DD-r2SCAN run on silicon, vacancy–arsenic complex (V_Si–As_Si), total magnetization (μB): 0 for q = +1, 1 for q = 0 (remark: the carrier moves to other atoms on the way, and a lower barrier may exist; such barriers missed their lab check, and real ones can be far lower) finished: Marcus barrier for electron capture in charge state +1 = 1.29 eV
r2SCAN (VASP) run on GaAs [F-43m], As vacancy at the antiphase boundary on (110), after sliding sideways from the ideal structure, charge +1 (remark: not checked against measurements; the reference site may not be converged) finished: E_seg at the site nearest the fault plane, negative for binding = -0.943 eV
B3LYP-D4/C-PCM run on fourth transition state in the aqueous cleavage of the Si-N bond of Si(CH3)(NH2)2-NHSiH3 (a cluster model of SiCN) by H3PO4, 3 further explicit waters, etchant at 1 mol/L, associative path; at this point: 2 H transfers finished: interatomic distance r(Si-N) for the bond to the departing group = 2.023 Å, imaginary frequency magnitude = 861 cm⁻¹
r2SCAN+rVV10 run on W native oxide, modeled as a-WO₃ with 4.1 OH/nm², reaction O-[C3H9Si]* + MoCl5 → O-MoCl4* + [C3H9Si]Cl at a full inhibitor layer of (dimethylamino)trimethylsilane (bound by SiMe3(NMe2) + H* → SiC3H9* + C2H7N; 2.7 per nm²), lateral cell area: 1.46 nm² (remark: not checked against measurements; a surface atom is drawn up, over an unknown barrier; one patch of a glass that a learned potential made) finished: E(adsorbed products) − E(separated reactants) = 1.01 eV, E(separated products) − E(separated reactants) = 1.09 eV
r2SCAN with a full core hole run on amorphous In-Ga oxide (In:Ga = 3:1), O atom (neighbours Ga at 2.01 Å (which has 5 O), In at 2.18 Å (6 O), In at 2.18 Å (5 O), In at 2.19 Å (6 O); 3.07 Å from the defect) at an O vacancy (charge +2; the missing O was bonded to 3 In and 1 Ga; nearest metals Ga at 1.9 Å, In at 2.3 Å, In at 2.5 Å, In at 2.5 Å and In at 3.4 Å), 1 eV broadening, energy scale calibrated to ZnO's measured peak (remark: such values missed their lab check; a learned potential made the glass; includes a lasting rearrangement of the glass) finished: leading-edge position of the O K-edge XAS at σ_abs = 0.25 Mb = 531.95 eV, absorption-weighted mean photon energy ⟨E⟩ at the O K edge from 528 to 548 eV = 538.48 eV, photon energy of the 1st of 3 absorption maxima at the oxygen K edge = 533.9 eV, energy of the 2nd of 3 maxima in the oxygen K-edge X-ray absorption spectrum = 536.1 eV, O K-edge XANES peak position (peak 3 of 3) = 538.9 eV
LAK on r2SCAN geometries run on amorphous In-Ga-Zn oxide (In:Ga:Zn = 2:2:1), O atom (bonded to 2 In, 1 Ga and 1 Zn at 1.84 to 2.44 Å), defect-free, quenched sample 8 (remark: such values missed their lab check; a learned potential made the glass; the sign means little, as η is near 1) finished: ¹⁷O quadrupole coupling C_Q (eQV_zz/h) = -3.06 MHz
r2SCAN with a full core hole run on amorphous mixed oxide of indium, gallium and zinc in the atomic proportions 2:1:2, O atom (neighbours Ga at 1.82 Å (which has 4 O), Zn at 2.01 Å (4 O), In at 2.08 Å (4 O); 2.77 Å from the defect) at an O vacancy (charge +2; the missing O was bonded to 1 Ga and 3 Zn; nearest metals Ga at 2.1 Å, Zn at 2.2 Å, Zn at 2.3 Å, Zn at 2.7 Å and Zn at 3.2 Å), broadening of 1 eV, energy axis shifted so the ZnO peak matches experiment (remark: such values missed their lab check; a learned potential made the glass; includes a lasting rearrangement of the glass) finished: leading-edge position of the O K-edge XAS at σ_abs = 0.25 Mb = 531.47 eV, absorption-weighted mean photon energy ⟨E⟩ at the O K edge from 528 to 548 eV = 538.53 eV, photon energy of the 1st of 3 absorption maxima at the oxygen K edge = 533.3 eV, energy of the 2nd of 3 maxima in the oxygen K-edge X-ray absorption spectrum = 536.6 eV, O K-edge XANES peak position (peak 3 of 3) = 543.6 eV
RPBE//r2SCAN+rVV10 run on GaF₃(01-12) surface at its five-coordinated site, reaction Ga(NMe2)2* + F* → Ga vacancy + GaF(NMe2)2(g) at a top Ga atom (originally bonded to 5 F), lateral cell area of 2.01 nm² (remark: not checked against measurements; a state may be metastable) finished: E_des(etch product) = 1.66 eV
r2SCAN+rVV10 run on SiH2(NEt2)2 adsorbed on bare Mo(110), coverage 0.65 per nm², reacted: split into SiC8H21N2 (on Mo) and H (on Mo), 1 C-H bond opened (remark: this method missed its lab check; other products may be lower) finished: E_ads for reactive adsorption from the gas phase (negative if exothermic) = -4.10 eV
r2SCAN run on magnesium oxide, sulfur-on-oxygen substitution, q = 0 finished: average net Bader charge of 6 magnesium atoms at a distance of 2.3 Å from the defect centre = 1.65 e, average net Bader charge of 10 oxygen atoms at a distance of 3.0 Å from the defect centre = -1.67 e, net atomic charge from Bader analysis for one O atom 4.2 Å from the center of the defect = -1.67 e, average net Bader charge of 5 oxygen atoms at a distance of 4.3 Å from the defect centre = -1.67 e
r2SCAN run on one H atom captured in an O vacancy in a-InGaZnO_x (In:Ga:Zn = 3:2:1), charge state -1, H bonded to Ga (1.62 Å) and Zn (1.66 Å), closest O 2.45 Å away from H (remark: a learned potential made the glass; this method's wavenumbers just missed their lab check) finished: ω_max of H (harmonic) = 1947 cm⁻¹, QB(H) = -0.48 e
ωB97M-V//PBE0-D3(BJ) run on gas-phase reaction TaCl4(OMe) → TaHCl4 + HCHO (remark: not checked against measurements; the saddle lies below the separated products) finished: one-step activation enthalpy at 298 K = 212.8 kJ mol⁻¹, Gibbs free energy of activation at 298 K and 1 bar (one step) = 215 kJ mol⁻¹, Gibbs free energy of activation at 500 K and 1 bar (one step) = 214 kJ mol⁻¹, Gibbs free energy of activation at 700 K and 1 bar (one step) = 214 kJ mol⁻¹